Relaxed structures from a DFT study of these cases:
- C on O's site with added F near the interface of amorphous HfO2 on amorphous In2O3
- C on O's site near the interface of amorphous HfO2 on amorphous In2O3

They can include metastable forms and reference structures, such as a clean host or a free molecule. Learned potentials proposed many of the starting structures, and made any amorphous part.

A periodic cell (CHf40In52O157, charge +4), relaxed in r2SCAN:
250
Lattice="11 0 0 0 11 0 0 0 26.2338" pbc="T T T"
O 10.897 9.512 0.022
Hf 5.426 5.471 0.152
Hf 7.748 8.232 0.238
O 9.534 7.192 0.273
O 5.848 9.503 0.262
O 10.985 4.596 0.454
In 9.839 0.244 0.606
O 1.115 0.849 0.555
In 1.767 5.744 0.636
O 3.832 6.506 0.6
O 7.733 0.896 0.754
O 2.749 3.702 0.969
O 2.808 9.678 1.128
In 5.743 0.365 1.392
In 0.802 2.906 1.389
In 4.365 8.334 1.445
O 3.809 1.292 1.595
O 8.687 9.39 1.729
O 9.959 1.97 1.871
O 5.607 4.648 1.94
O 6.59 7.478 1.856
In 10.689 8.377 1.921
In 7.977 2.817 1.977
O 1.431 7.271 2.143
In 2.152 0.159 2.437
In 4.229 3.112 2.637
O 6.12 2.061 2.663
O 8.404 4.708 2.813
O 1.103 4.754 2.912
O 0.212 10.224 3.111
In 6.696 5.848 3.241
O 1.41 1.946 3.298
In 7.397 9.027 3.344
O 5.607 10.184 3.274
O 4.211 7.55 3.417
In 10.221 5.312 3.547
In 2.386 6.457 3.794
O 10.001 7.443 3.756
In 10.343 1.372 3.884
O 8.31 1.941 4.066
O 3.559 4.488 4.155
In 6.39 0.925 4.523
O 2.671 10.553 4.506
O 7.143 7.393 4.621
O 4.342 1.949 4.684
In 1.651 3.565 4.661
O 10.511 3.385 4.776
In 4.21 9.088 4.84
In 0.81 9.557 5.041
O 7.839 10.303 4.959
O 6.508 4.8 5.114
O 2.256 8.037 5.355
In 8.361 3.493 5.503
O 9.266 5.43 5.614
O 1.404 5.545 5.592
O 10.674 0.418 5.716
In 4.844 3.685 5.73
In 9.082 7.468 5.676
In 3.191 0.838 6.111
O 6.738 2.305 6.212
O 5.082 10.735 6.273
In 6.22 6.471 6.433
O 1.897 2.525 6.538
O 10.419 8.861 6.521
O 4.687 7.964 6.612
In 8.961 10.463 6.657
In 10.828 4.877 6.923
In 2.721 6.703 7.019
O 4.515 5.314 7.14
O 7.648 7.847 7.206
O 9.729 3.02 7.396
In 0.295 1.453 7.502
O 4.395 2.623 7.644
O 1.903 10.874 7.603
In 5.967 1.18 7.76
In 5.754 9.228 7.955
O 1.635 4.994 8.125
O 7.394 4.953 8.109
O 7.415 10.657 8.119
O 10.127 6.44 8.202
O 10.106 10.942 8.468
In 2.713 3.378 8.621
O 1.753 7.639 8.623
In 0.306 9.11 8.587
In 5.62 4.242 8.81
In 8.22 6.91 9.049
O 4.686 10.904 9.066
In 8.646 3.441 9.18
O 6.099 7.709 9.322
O 1.339 2.009 9.408
O 6.625 2.361 9.426
In 2.622 0.225 9.611
In 0.672 6.016 9.662
O 9.417 8.641 9.838
O 4.049 4.267 10.034
O 10.364 4.363 9.983
In 8.585 10.752 10.004
O 1.337 9.841 10.434
O 9.207 1.896 10.65
In 5.532 0.966 10.817
O 6.662 10.125 10.943
O 7.666 4.46 10.998
C 7.507 5.75 10.952
In 0.228 2.854 11.065
O 3.526 1.245 11.262
In 5.661 8.199 11.256
O 0.575 7.121 11.442
O 3.741 7.295 11.356
O 1.702 4.618 11.461
In 3.716 5.29 11.84
O 6.726 6.278 11.786
In 9.855 8.347 11.86
In 2.1 8.546 11.857
O 9.051 10.323 12.043
In 8.164 2.717 12.363
O 6.638 1.347 12.488
O 0.843 1.798 12.78
In 0.44 5.559 12.921
In 2.979 2.316 13.007
O 9.959 4.043 12.973
O 4.464 3.77 13.067
O 5.849 8.783 13.235
In 7.164 10.4 13.197
O 0.28 9.133 13.309
O 9.591 6.966 13.386
O 3.161 9.114 13.506
In 10.301 10.983 13.563
O 9.232 1.741 13.981
O 7.24 3.61 14.142
In 8.573 5.337 14.149
O 1.535 4.058 14.208
O 4.049 6.127 14.2
O 3.624 1.092 14.544
Hf 0.088 2.753 14.639
O 8.853 9.525 14.624
O 6.731 6.051 14.749
Hf 5.332 4.435 14.842
O 0.774 6.512 14.776
Hf 4.543 8.182 14.755
In 2.25 10.494 14.761
O 6.895 0.424 15.119
O 0.524 0.652 15.146
Hf 10.503 8.149 15.156
Hf 7.891 2.226 15.631
O 9.589 3.855 15.6
Hf 2.438 5.609 15.577
O 1.238 8.938 15.722
O 6.217 8.526 15.846
O 3.552 3.916 15.889
O 3.888 9.835 16.012
Hf 4.89 0.685 16.183
O 5.883 2.686 16.2
O 9.095 6.509 16.152
O 3.346 7.287 16.34
O 9.145 0.898 16.545
Hf 8.07 10.118 16.495
O 0.792 2.586 16.601
Hf 7.027 6.908 16.617
O 5.595 5.404 16.821
O 10.024 9.367 16.882
Hf 0.091 0.844 17.427
Hf 9.332 4.795 17.404
O 1.761 5.134 17.392
Hf 2.243 8.581 17.445
O 8.024 3.26 17.478
O 6.249 10.8 17.455
O 3.606 1.215 17.574
Hf 2.542 3.182 17.661
O 7.846 8.42 17.781
O 1.479 10.455 17.91
Hf 6.213 4.013 18.055
O 0.637 7.53 18.126
O 7.645 5.643 18.302
O 4.38 3.433 18.547
O 10.614 4.51 18.812
O 8.479 10.444 18.776
O 1.487 1.741 18.915
Hf 9.908 8.671 18.85
O 10.073 1.611 19.032
Hf 6.557 9.728 19.12
O 3.186 9.096 19.203
Hf 2.918 0.198 19.394
Hf 1.215 5.881 19.415
O 5.842 7.864 19.36
O 2.126 3.941 19.636
O 3.145 6.343 19.581
O 9.041 7.237 19.908
O 4.963 10.775 19.888
O 6.084 4.519 20.099
Hf 0.233 2.97 20.16
Hf 7.118 6.452 20.301
O 10.475 9.943 20.27
Hf 8.932 0.63 20.424
Hf 4.07 3.68 20.527
O 7.19 1.819 20.566
Hf 4.035 7.719 20.551
O 0.498 7.458 20.666
O 3.636 1.721 20.79
O 7.192 10.242 21.035
O 0.296 4.941 21.198
O 1.918 10.764 21.187
O 9.571 2.511 21.333
O 8.438 5.144 21.273
Hf 5.626 0.79 21.549
O 5.478 6.736 21.594
Hf 7.462 3.493 21.82
Hf 0.843 9.126 21.764
Hf 9.888 6.551 21.862
O 1.079 2.486 21.991
O 3.195 4.756 21.969
O 7.816 7.595 22.01
O 5.365 2.863 22.138
O 2.775 8.053 22.077
O 9.306 0.146 22.367
O 10.011 8.546 22.659
O 4.249 10.905 22.704
Hf 2.468 1.066 22.816
Hf 8.049 9.579 22.887
Hf 1.305 4.452 23.046
O 6.484 4.79 23.185
Hf 10.225 1.79 23.286
O 0.57 6.446 23.272
O 6.764 0.318 23.471
O 8.196 2.746 23.482
Hf 6.596 6.785 23.479
Hf 4.447 4.385 23.566
O 6.196 8.811 23.678
O 0.803 0.582 23.789
O 2.975 2.828 23.796
O 1.175 9.025 23.838
O 9.089 6.311 23.913
O 10.738 3.664 24.023
Hf 2.654 7.311 24.049
O 4.663 6.37 24.156
O 2.518 5.242 24.487
Hf 5.042 10.301 24.52
Hf 10.48 7.887 24.702
O 3.143 0.417 24.84
O 8.605 9.068 24.816
O 3.557 8.902 24.93
O 9.351 1.109 25.008
Hf 7.431 1.779 25.087
O 4.981 3.8 25.438
In 9.408 4.777 25.354
O 5.496 1.108 25.573
O 6.894 6.591 25.569
O 1.299 7.388 25.624
Hf 1.809 10.076 25.574
In 3.527 2.216 25.856
O 7.87 3.564 26.134

A periodic cell (CHf40In52O157, charge +4), relaxed in r2SCAN:
250
Lattice="11 0 0 0 11 0 0 0 26.2338" pbc="T T T"
O 10.888 9.507 0.036
Hf 5.604 5.452 0.298
O 9.536 7.178 0.309
Hf 7.739 8.146 0.263
O 5.803 9.454 0.311
O 10.997 4.558 0.467
O 3.912 6.41 0.489
In 9.838 0.244 0.629
O 1.066 0.855 0.562
In 1.827 5.668 0.552
O 7.737 0.858 0.751
O 2.75 3.674 0.994
O 2.751 9.704 1.097
In 4.219 8.269 1.348
In 5.723 0.324 1.42
In 0.792 2.886 1.421
O 3.793 1.281 1.622
O 6.53 7.138 1.635
O 8.637 9.303 1.762
O 9.93 1.95 1.933
In 10.765 8.322 1.897
In 7.949 2.788 2.02
O 5.617 4.526 2.044
O 1.56 7.235 2.048
In 2.122 0.162 2.445
O 6.121 1.977 2.689
In 4.219 3.066 2.741
O 8.399 4.68 2.838
O 1.114 4.73 2.932
O 0.23 10.166 3.107
O 1.374 1.939 3.318
In 6.701 5.817 3.273
O 5.597 10.188 3.328
O 4.217 7.577 3.354
In 7.421 9.146 3.404
In 10.224 5.248 3.558
O 10.165 7.377 3.734
In 2.391 6.449 3.783
In 10.308 1.412 3.96
O 8.275 1.996 4.137
O 3.558 4.55 4.248
O 7.25 7.422 4.51
In 6.341 0.982 4.611
O 2.673 10.618 4.553
O 4.322 2.053 4.715
In 1.661 3.569 4.681
O 10.501 3.414 4.839
In 4.191 9.132 4.775
O 7.846 10.404 4.987
In 0.837 9.611 5.066
O 6.453 4.894 5.188
O 2.28 8.045 5.341
In 8.328 3.525 5.569
O 9.225 5.442 5.641
O 1.35 5.568 5.604
In 9.216 7.476 5.597
O 10.631 0.421 5.757
In 4.819 3.764 5.902
In 3.173 0.925 6.192
O 6.661 2.435 6.266
O 5.092 10.863 6.293
In 6.259 6.619 6.358
O 1.752 2.509 6.498
O 4.771 8.089 6.533
O 10.481 8.879 6.531
In 8.933 10.402 6.717
In 10.813 4.807 6.931
In 2.602 6.689 7.015
O 7.737 8.045 7.04
O 4.487 5.501 7.274
O 9.603 3.056 7.47
In 0.233 1.498 7.556
O 4.166 2.468 7.558
O 1.851 10.864 7.69
In 5.93 1.336 7.849
In 5.686 9.395 7.899
O 10.232 6.498 8.101
O 7.381 10.727 8.14
O 1.59 4.94 8.165
O 7.358 5.266 8.283
O 10.089 10.949 8.51
In 0.424 9.208 8.585
O 1.775 7.638 8.684
In 2.813 3.438 8.78
In 8.369 7.096 8.797
O 4.662 10.932 9.131
In 8.428 3.532 9.244
O 6.131 7.755 9.215
In 5.466 5.604 9.267
O 1.309 2.086 9.431
O 6.705 2.285 9.508
In 2.602 0.295 9.687
In 0.624 6.003 9.695
O 9.381 8.642 9.815
O 10.102 4.523 10.04
In 8.541 10.933 10.013
O 4.024 4.428 10.115
O 1.348 9.856 10.518
O 9.185 1.954 10.71
In 5.552 1.119 10.877
In 0.134 2.972 11.05
O 6.646 10.235 10.995
C 6.827 5.596 11.118
O 3.878 7.33 11.138
O 3.545 1.406 11.239
In 5.703 8.355 11.206
O 7.447 4.514 11.326
O 1.511 4.685 11.418
O 0.546 7.12 11.503
O 7.16 6.682 11.725
In 2.178 8.441 11.84
In 9.857 8.361 11.816
In 3.478 5.366 11.945
O 9.069 10.326 12.026
In 8.218 2.87 12.534
O 6.673 1.458 12.556
O 0.921 1.703 12.676
O 10.133 3.761 12.888
In 0.136 5.555 13.01
In 2.976 2.312 13.055
O 4.351 3.846 13.123
In 10.582 0.114 13.184
In 7.237 10.531 13.211
O 6.106 8.699 13.251
O 0.268 9.135 13.316
O 3.349 9.257 13.321
O 9.463 7.04 13.378
O 3.022 6.505 13.729
O 9.246 1.586 13.98
In 7.507 7.186 14.132
O 1.508 3.994 14.16
O 5.644 6.138 14.199
O 7.226 3.603 14.317
O 3.712 1.081 14.575
Hf 0.082 2.655 14.618
Hf 4.415 7.948 14.605
O 8.662 9.209 14.694
In 2.338 10.465 14.707
Hf 5.378 4.228 14.861
O 0.557 0.543 15.049
O 0.385 6.325 15.02
Hf 10.547 8.202 15.113
O 6.947 0.346 15.17
Hf 2.266 5.523 15.462
O 1.383 8.815 15.592
Hf 7.958 2.211 15.656
O 9.674 3.637 15.658
O 6.197 8.169 15.746
O 3.55 3.944 15.856
O 3.922 9.686 15.967
O 8.519 6.428 16.106
Hf 4.954 0.565 16.199
O 3.435 7.089 16.247
O 5.925 2.502 16.336
O 0.946 2.448 16.539
Hf 8.168 10.105 16.52
O 9.218 0.839 16.557
O 5.831 5.192 16.722
O 10.131 9.368 16.867
Hf 9.278 4.808 17.223
Hf 6.773 6.983 17.184
Hf 2.355 8.506 17.335
Hf 0.16 0.784 17.405
O 1.746 5.073 17.355
O 8.09 3.2 17.5
O 6.263 10.58 17.458
O 3.697 1.127 17.605
Hf 2.577 3.166 17.635
O 7.996 8.44 17.831
O 1.535 10.374 17.851
O 0.685 7.504 18.021
Hf 6.292 3.874 18.11
O 4.4 3.422 18.542
O 7.659 5.514 18.472
O 10.572 4.524 18.693
O 8.496 10.475 18.793
O 1.537 1.698 18.902
Hf 10.027 8.626 18.885
O 10.126 1.571 19.02
O 5.913 7.696 19.058
O 3.282 9.091 19.061
Hf 6.647 9.655 19.168
Hf 1.188 5.848 19.31
Hf 2.966 0.162 19.356
O 3.106 6.386 19.478
O 2.134 3.928 19.6
O 8.98 7.303 19.951
O 5.011 10.625 19.965
Hf 0.229 2.977 20.093
O 6.074 4.445 20.171
O 10.512 9.972 20.268
Hf 8.981 0.62 20.432
Hf 7.163 6.36 20.394
Hf 4.091 3.617 20.527
O 0.427 7.514 20.518
Hf 3.983 7.761 20.454
O 7.201 1.791 20.568
O 3.707 1.659 20.762
O 0.296 4.942 21.123
O 7.256 10.202 21.075
O 1.955 10.738 21.171
O 9.595 2.494 21.33
O 8.502 5.094 21.288
O 5.495 6.932 21.449
Hf 5.67 0.74 21.587
Hf 0.85 9.124 21.742
Hf 7.458 3.469 21.831
O 1.116 2.482 21.93
O 3.233 4.748 21.925
Hf 9.928 6.538 21.857
O 2.748 8.091 21.972
O 7.846 7.516 22.111
O 5.383 2.805 22.196
O 9.338 0.139 22.394
O 10.02 8.536 22.65
O 4.255 10.914 22.741
Hf 2.492 1.075 22.793
Hf 8.09 9.566 22.916
Hf 1.347 4.446 22.97
O 6.428 4.886 23.032
O 0.74 6.495 23.08
Hf 10.249 1.798 23.286
Hf 6.415 6.881 23.442
O 6.79 0.353 23.497
O 8.214 2.814 23.527
Hf 4.443 4.396 23.576
O 6.176 8.893 23.652
O 0.832 0.601 23.791
O 2.999 2.833 23.771
O 1.16 9.045 23.829
O 9.359 6.258 23.946
O 4.517 6.455 23.914
O 10.801 3.663 23.988
Hf 2.591 7.311 23.979
O 2.501 5.219 24.473
Hf 5.015 10.318 24.56
Hf 10.472 7.883 24.713
O 8.591 9.025 24.836
O 3.149 0.467 24.865
O 3.512 8.922 24.919
O 9.376 1.14 25.022
Hf 7.442 1.774 25.102
In 9.445 4.707 25.347
O 5.029 3.872 25.444
O 6.909 6.564 25.408
Hf 1.778 10.139 25.535
O 5.503 1.117 25.611
O 1.258 7.313 25.581
In 3.579 2.26 25.875
O 7.848 3.583 26.177

A periodic cell (CHf40In52O157, charge +4), relaxed in r2SCAN:
250
Lattice="11 0 0 0 11 0 0 0 26.2338" pbc="T T T"
O 10.901 9.52 0.011
Hf 5.374 5.502 0.119
Hf 7.738 8.233 0.226
O 9.516 7.212 0.285
O 5.824 9.523 0.262
O 1.1 0.869 0.529
In 9.799 0.228 0.601
O 10.895 4.621 0.552
O 3.783 6.539 0.585
O 7.707 0.9 0.737
In 1.724 5.757 0.73
O 2.709 3.73 0.952
O 2.793 9.74 1.109
In 0.779 2.882 1.323
In 5.714 0.398 1.382
In 4.318 8.367 1.421
O 3.792 1.344 1.59
O 8.681 9.436 1.7
O 9.936 1.965 1.849
O 6.579 7.516 1.845
O 5.56 4.694 1.925
In 10.694 8.432 1.911
In 7.961 2.815 1.953
O 1.455 7.375 2.155
In 2.143 0.204 2.433
O 6.113 2.091 2.648
In 4.222 3.147 2.663
O 8.326 4.662 2.937
O 1.149 4.873 2.913
O 0.211 10.272 3.127
In 6.634 5.894 3.228
O 1.394 2.013 3.257
In 7.367 9.086 3.299
O 5.584 10.239 3.267
In 10.204 5.332 3.44
O 4.208 7.611 3.415
O 9.923 7.431 3.643
In 2.381 6.54 3.821
In 10.339 1.407 3.865
O 8.299 1.938 4.058
O 3.573 4.545 4.198
In 6.379 0.968 4.538
O 2.676 10.659 4.518
In 1.643 3.631 4.636
O 7.103 7.455 4.579
O 4.372 2.02 4.666
O 10.489 3.466 4.681
In 4.194 9.177 4.816
O 7.843 10.327 4.937
In 0.833 9.675 5.086
O 6.479 4.906 5.154
In 8.351 3.588 5.367
O 2.241 8.12 5.359
O 9.261 5.506 5.621
O 1.429 5.609 5.618
In 9.069 7.545 5.56
O 10.653 0.48 5.71
In 4.859 3.737 5.791
In 3.225 0.943 6.144
O 6.758 2.422 6.221
O 5.124 10.79 6.245
In 6.168 6.605 6.391
O 1.817 2.59 6.49
O 10.405 8.896 6.488
O 4.631 8.033 6.598
In 8.946 10.504 6.647
In 10.821 4.952 6.908
In 2.699 6.769 7.036
O 7.644 7.99 7.101
O 4.579 5.349 7.265
O 9.734 3.089 7.364
In 0.282 1.508 7.497
O 4.249 2.473 7.507
O 1.895 10.919 7.585
In 5.999 1.355 7.811
In 5.726 9.357 7.897
O 1.598 5.011 8.148
O 7.405 10.777 8.126
O 10.159 6.492 8.234
O 10.102 10.986 8.446
O 7.511 5.149 8.459
In 2.745 3.414 8.57
O 1.753 7.664 8.646
In 0.324 9.152 8.583
In 8.273 7.13 8.922
O 4.689 10.988 9.03
In 8.645 3.434 9.128
In 5.66 4.705 9.132
O 6.072 7.706 9.176
O 1.329 2.075 9.4
O 6.577 2.601 9.486
In 2.602 0.277 9.598
In 0.657 6.008 9.7
O 9.476 8.716 9.799
In 8.595 10.729 10.007
O 3.966 4.251 10.055
O 10.222 4.407 10.09
O 1.357 9.865 10.42
O 9.168 1.87 10.61
In 5.519 0.969 10.802
O 6.611 10.083 10.88
In 0.236 2.901 11.087
In 5.592 8.18 11.117
O 7.948 6.909 11.183
O 3.526 1.219 11.262
O 6.224 5.552 11.304
O 3.687 7.269 11.303
O 1.653 4.645 11.474
O 0.515 7.103 11.457
C 7.379 5.874 11.735
In 3.696 5.269 11.906
In 9.75 8.237 11.882
In 2.045 8.535 11.854
O 8.996 10.249 12.067
In 8.237 2.486 12.405
O 6.629 1.235 12.476
O 0.86 1.772 12.764
O 9.974 3.913 12.918
In 2.966 2.243 13.019
In 0.417 5.532 12.982
O 4.438 3.692 13.082
O 5.896 8.568 13.133
In 7.113 10.269 13.194
O 0.283 9.053 13.294
O 9.672 6.891 13.506
O 3.197 9.067 13.479
In 10.278 10.837 13.627
In 8.382 5.28 13.703
O 9.266 1.616 14.007
O 7.223 3.461 14.07
O 1.521 4.019 14.223
O 4.049 6.057 14.154
O 3.638 1.012 14.536
Hf 0.095 2.681 14.639
Hf 4.551 8.099 14.726
O 8.863 9.408 14.65
Hf 5.338 4.312 14.849
O 6.737 5.922 14.753
O 0.842 6.473 14.816
In 2.259 10.418 14.754
O 6.904 0.344 15.095
O 0.541 0.585 15.144
Hf 10.503 8.031 15.225
Hf 7.919 2.183 15.643
O 9.574 3.75 15.572
Hf 2.47 5.54 15.584
O 1.245 8.885 15.736
O 6.246 8.445 15.77
O 3.561 3.825 15.882
O 3.905 9.763 16.007
Hf 4.896 0.618 16.176
O 5.899 2.624 16.185
O 9.153 6.515 16.242
O 3.383 7.227 16.317
Hf 8.07 10.056 16.499
O 9.143 0.835 16.551
O 0.804 2.513 16.601
Hf 7.074 6.837 16.584
O 5.602 5.348 16.81
O 10.038 9.352 16.92
Hf 9.352 4.747 17.337
Hf 0.096 0.768 17.427
O 1.79 5.074 17.392
Hf 2.28 8.53 17.434
O 6.253 10.74 17.445
O 8.021 3.215 17.473
O 3.613 1.157 17.567
Hf 2.548 3.11 17.661
O 7.81 8.38 17.773
O 1.505 10.396 17.915
Hf 6.225 3.976 18.058
O 0.662 7.483 18.104
O 7.648 5.595 18.291
O 4.389 3.378 18.542
O 10.618 4.468 18.775
O 8.475 10.391 18.792
O 1.488 1.681 18.919
Hf 9.935 8.626 18.866
O 10.074 1.564 19.023
Hf 6.556 9.687 19.125
O 3.201 9.046 19.216
Hf 2.922 0.147 19.397
Hf 1.214 5.835 19.392
O 5.832 7.836 19.395
O 2.123 3.889 19.628
O 3.145 6.295 19.575
O 9.029 7.207 19.908
O 4.97 10.763 19.873
Hf 0.226 2.934 20.139
O 6.083 4.49 20.096
Hf 7.116 6.417 20.286
O 10.488 9.916 20.272
Hf 8.93 0.6 20.42
Hf 4.07 3.644 20.515
O 7.192 1.795 20.562
O 0.483 7.439 20.635
Hf 4.026 7.662 20.568
O 3.628 1.688 20.799
O 7.183 10.223 21.042
O 0.289 4.915 21.175
O 1.924 10.721 21.196
O 9.571 2.486 21.325
O 8.432 5.122 21.282
Hf 5.625 0.766 21.54
O 5.476 6.681 21.609
Hf 7.459 3.47 21.818
Hf 0.847 9.087 21.766
O 3.194 4.732 21.943
Hf 9.883 6.53 21.85
O 1.066 2.456 21.986
O 7.809 7.579 22.005
O 5.367 2.841 22.131
O 2.763 8.007 22.094
O 9.31 0.125 22.365
O 10.007 8.522 22.653
O 4.251 10.875 22.697
Hf 2.478 1.051 22.801
Hf 8.045 9.559 22.883
Hf 1.307 4.436 23.024
O 6.487 4.762 23.199
O 0.556 6.422 23.249
Hf 10.232 1.768 23.278
O 6.764 0.305 23.472
O 8.219 2.742 23.48
Hf 4.442 4.378 23.547
Hf 6.604 6.761 23.475
O 6.198 8.791 23.692
O 0.816 0.554 23.796
O 2.976 2.818 23.775
O 9.076 6.294 23.916
O 1.164 8.991 23.853
O 10.767 3.636 24.052
Hf 2.639 7.29 24.079
O 4.67 6.356 24.181
O 2.529 5.224 24.443
Hf 5.04 10.292 24.522
Hf 10.467 7.868 24.704
O 3.154 0.433 24.825
O 8.609 9.068 24.811
O 3.534 8.905 24.943
O 9.347 1.093 24.999
Hf 7.425 1.768 25.07
In 9.403 4.747 25.333
O 4.965 3.808 25.431
Hf 1.791 10.121 25.539
O 5.486 1.117 25.556
O 6.887 6.584 25.574
O 1.253 7.308 25.625
In 3.523 2.239 25.845
O 7.868 3.553 26.127

A periodic cell (CHf40In52O157, charge +4), relaxed in r2SCAN:
250
Lattice="11 0 0 0 11 0 0 0 26.2338" pbc="T T T"
O 10.915 9.529 0.035
Hf 5.365 5.521 0.149
O 9.53 7.238 0.318
Hf 7.746 8.26 0.256
O 5.858 9.517 0.265
O 10.951 4.615 0.418
In 9.821 0.256 0.603
O 1.116 0.868 0.553
O 7.728 0.928 0.728
O 3.791 6.58 0.657
In 1.707 5.782 0.77
O 2.731 3.747 0.979
O 2.823 9.701 1.16
In 0.78 2.923 1.332
In 5.754 0.398 1.387
In 4.407 8.395 1.515
O 3.812 1.33 1.583
O 8.696 9.487 1.702
O 9.941 2.015 1.839
O 6.643 7.547 1.942
In 7.965 2.862 1.954
O 5.581 4.745 1.968
In 10.652 8.453 1.965
O 1.385 7.354 2.252
In 2.172 0.203 2.454
O 6.123 2.115 2.636
In 4.228 3.164 2.631
O 1.004 4.826 2.865
O 8.254 4.667 3.114
O 0.23 10.263 3.14
O 5.653 10.195 3.225
O 1.382 2.006 3.26
In 6.519 5.984 3.37
In 7.478 9.039 3.371
O 4.279 7.563 3.495
In 10.156 5.439 3.581
O 9.72 7.52 3.718
In 2.407 6.523 3.843
In 10.351 1.429 3.851
O 8.314 1.886 4.028
O 3.498 4.586 4.126
In 6.367 0.939 4.496
O 2.732 10.584 4.493
O 4.308 2.054 4.584
In 1.602 3.64 4.595
O 10.441 3.493 4.778
O 7.004 7.533 4.821
In 4.286 9.122 4.925
O 7.871 10.305 4.966
In 0.876 9.648 5.083
In 8.241 3.636 5.234
O 6.364 4.964 5.236
O 2.303 8.092 5.408
O 1.283 5.624 5.55
O 10.791 0.518 5.674
O 9.158 5.517 5.707
In 4.749 3.753 5.753
In 8.932 7.552 5.769
In 3.229 0.94 6.075
O 6.706 2.459 6.086
O 5.172 10.809 6.127
O 1.844 2.626 6.441
O 10.364 8.91 6.468
In 9.072 10.676 6.555
In 6.04 6.462 6.688
O 4.695 8.103 6.846
In 10.777 4.803 6.874
In 2.591 6.7 7.036
O 4.256 5.329 7.166
O 4.25 2.435 7.416
In 0.366 1.548 7.522
O 9.735 2.999 7.467
O 1.922 10.907 7.506
O 7.433 7.809 7.581
In 6.034 1.429 7.717
In 5.914 9.483 7.87
O 7.53 10.939 7.94
O 1.554 4.96 8.137
O 10.239 6.456 8.125
O 10.2 10.989 8.397
In 2.878 3.497 8.512
In 0.329 9.12 8.53
O 7.316 5.032 8.573
O 1.754 7.635 8.684
O 4.667 0.033 8.85
In 8.493 6.782 9.109
In 8.64 3.349 9.234
O 1.435 2.118 9.392
In 2.604 0.272 9.505
O 6.648 2.28 9.539
In 0.674 5.984 9.705
O 9.57 8.669 9.732
In 8.724 10.705 9.909
In 5.925 4.318 9.957
O 10.178 4.462 10.072
O 6.672 9.769 10.051
O 3.995 3.851 10.237
O 5.229 6.522 10.308
O 1.244 9.966 10.348
O 9.271 1.755 10.643
In 5.555 0.608 10.677
C 4.062 6.797 10.854
O 3.757 8.007 10.903
In 0.19 2.888 11.07
O 7.996 6.932 11.2
In 6.325 8.144 11.206
O 3.588 0.757 11.315
O 7.405 4.16 11.421
O 1.484 4.628 11.423
O 0.579 7.125 11.476
In 9.713 8.186 11.826
In 1.872 8.769 11.869
In 3.419 5.013 12.017
O 8.806 10.12 12.038
O 6.628 0.877 12.359
In 8.054 2.396 12.351
O 0.937 1.77 12.731
In 3.078 1.957 12.909
O 9.942 3.916 12.916
In 8.125 5.357 13.015
In 0.291 5.546 13.013
O 5.723 8.79 12.998
O 4.413 3.536 13.086
O 0.186 9.08 13.27
O 9.558 6.845 13.461
O 3.059 9.025 13.507
In 7.141 10.188 13.518
In 10.202 10.851 13.557
O 9.228 1.614 13.951
O 3.938 6.039 14.034
O 7.186 3.381 14.134
O 1.485 4.088 14.198
O 6.688 5.92 14.406
O 3.677 0.94 14.583
Hf 0.104 2.693 14.574
Hf 4.449 8.062 14.665
O 8.846 9.439 14.713
Hf 5.379 4.254 14.798
O 0.8 6.504 14.823
In 2.221 10.427 14.832
O 0.493 0.581 15.095
O 6.927 0.39 15.21
Hf 10.458 8.006 15.236
Hf 2.433 5.507 15.548
O 6.225 8.423 15.488
Hf 7.963 2.22 15.679
O 9.64 3.632 15.677
O 1.188 8.895 15.77
O 3.575 3.839 15.872
O 3.87 9.73 16.068
Hf 4.923 0.626 16.24
O 5.903 2.623 16.243
O 9.158 6.505 16.204
O 3.385 7.198 16.264
Hf 7.119 6.854 16.365
O 0.924 2.498 16.533
O 9.205 0.822 16.594
O 5.705 5.358 16.618
Hf 8.11 10.078 16.616
O 9.949 9.121 16.987
Hf 9.352 4.763 17.329
Hf 0.148 0.853 17.429
O 1.805 5.077 17.391
Hf 2.352 8.561 17.405
O 8.023 3.229 17.528
O 6.266 10.774 17.509
O 3.629 1.16 17.613
Hf 2.583 3.132 17.658
O 7.482 8.375 17.654
O 1.455 10.386 17.948
Hf 6.239 4.038 18.012
O 0.78 7.473 18.127
O 7.62 5.657 18.224
O 4.408 3.456 18.527
O 10.629 4.492 18.766
O 8.526 10.28 18.818
O 1.499 1.706 18.921
O 10.083 1.579 19.025
Hf 10.157 8.622 18.991
O 3.205 9.037 19.225
Hf 6.556 9.658 19.153
Hf 2.932 0.15 19.425
Hf 1.26 5.836 19.385
O 5.806 7.857 19.512
O 2.14 3.898 19.63
O 3.194 6.264 19.623
O 9.027 7.277 19.866
O 4.966 10.748 19.904
Hf 0.235 2.96 20.14
O 6.123 4.512 20.074
Hf 7.129 6.433 20.266
Hf 8.941 0.596 20.422
O 10.552 9.998 20.361
Hf 4.098 3.681 20.512
O 7.211 1.806 20.573
O 0.464 7.523 20.614
Hf 4.035 7.654 20.623
O 3.661 1.714 20.78
O 7.199 10.242 21.049
O 0.313 4.966 21.166
O 1.979 10.73 21.224
O 9.584 2.503 21.32
O 8.454 5.155 21.276
Hf 5.64 0.787 21.538
O 5.484 6.641 21.648
Hf 7.479 3.492 21.815
Hf 0.878 9.132 21.841
Hf 9.884 6.572 21.869
O 1.095 2.487 21.974
O 3.208 4.731 21.956
O 7.823 7.595 22.002
O 5.387 2.875 22.123
O 2.755 8.013 22.135
O 9.288 0.155 22.372
O 10.016 8.554 22.687
O 4.271 10.918 22.719
Hf 2.494 1.079 22.819
Hf 8.046 9.578 22.898
Hf 1.319 4.467 23.017
O 6.518 4.768 23.233
Hf 10.243 1.781 23.267
O 0.544 6.448 23.264
O 6.782 0.317 23.488
O 8.228 2.763 23.481
Hf 6.629 6.767 23.492
Hf 4.462 4.395 23.561
O 0.814 0.553 23.746
O 6.2 8.803 23.68
O 2.999 2.832 23.797
O 9.056 6.323 23.924
O 1.178 9.002 23.905
O 10.761 3.656 23.996
Hf 2.657 7.302 24.122
O 4.689 6.365 24.22
O 2.538 5.242 24.442
Hf 5.051 10.302 24.53
Hf 10.472 7.893 24.745
O 3.143 0.433 24.846
O 8.609 9.079 24.834
O 9.369 1.122 24.999
O 3.562 8.915 24.96
Hf 7.436 1.778 25.07
In 9.402 4.734 25.286
O 4.968 3.825 25.455
O 5.495 1.123 25.561
O 6.876 6.618 25.619
Hf 1.826 10.099 25.608
O 1.276 7.335 25.666
In 3.532 2.242 25.858
O 7.873 3.577 26.136
